| Formula | Symmetry | Case | Theory | Remark | Result |
|---|---|---|---|---|---|
| inverse Heusler Mn$_{2}$CoGe | - | - | DFT (r2SCAN) | - | maximum spin magnetic moment on a single atom 3.832 μB |
| TiCo3 | P63/mmc | - | PBEsol+DMFT | - | largest long-lived d-shell local moment in the paramagnetic state 0.367 μB; maximum equal-time d-shell moment 1.619 μB; quasiparticle mass enhancement 1.620 |
| TiSbSe4 | - | sheet | DFT (PBEsol) | - | D(E) averaged from about 0.4 eV below to about 0.4 eV above E$_{F}$ 0.353 states/eV per atom |
| GdPdSb | - | slab model of the (10$\bar{1}$0) surface, about 8 Å thick, with Au for the outermost Pd | hybrid DFT (HSE06) | - | D(E) averaged from about 0.2 eV below to about 0.2 eV above E$_{F}$ 0.173 states/eV per atom; electron spin polarization in an energy window around E$_{F}$ -3.29 %; maximum spin magnetic moment on a single atom 7.180 μB |
| ZrPd$_{2}$P$_{2}$ | #164 | neutral P antisite on the Pd site, 30-atom cell | r2SCAN+SOC | - | D(E) averaged from about 0.4 eV below to about 0.4 eV above E$_{F}$ 0.461 states/eV per atom |
| InGa$_{4}$AsSb$_{4}$ | #8 | neutral Ga vacancy (site 1 of 4), 30-atom cell | hybrid DFT (HSE06) | - | calculated largest E$_{g}$ near the Fermi energy 0.411 eV; calculated HOMO-LUMO gap 0.000 eV |
| W$_{3}$VS$_{5}$Se$_{3}$ | #6 | neutral W antisite on the Se site (site 3 of 3), 24-atom cell, from the pure elements | hybrid DFT (HSE06) | doubtful: it includes the strain energy of another functional's geometry | formation energy 4.24 eV |
| BaPbVO$_{4}$ | #63 | - | hybrid DFT (HSE06) | doubtful: it includes the strain energy of another functional's geometry | mixing energy relative to Ba$_{2}$VO$_{4}$ and Pb$_{2}$VO$_{4}$ in the I4/mmm structure 15.91 meV atom⁻¹ |
| Zr$_{2}$GaC | #166 | - | DFT (r2SCAN) | - | volume per atom 16.9 Å³/atom |
| CaIrSn | - | slab model of the (100) surface, about 11 Å thick (on the ordered crystal's own axes), with La for the outermost Ca | rMS-RPBEl | - | D(E) averaged from about 0.2 eV below to about 0.2 eV above E$_{F}$ 0.524 states/eV per atom |
| Y$_{3}$ZrO | #221 | neutral interstitial Y, 40-atom cell | BLYP | - | D(E) averaged from about 0.4 eV below to about 0.4 eV above E$_{F}$ 1.027 states/eV per atom |
| Sr2Ag3GaAl4 | P-4m2 | - | SG4 | doubtful: it includes the strain energy of another functional's geometry | heat of formation -0.26 eV atom⁻¹ |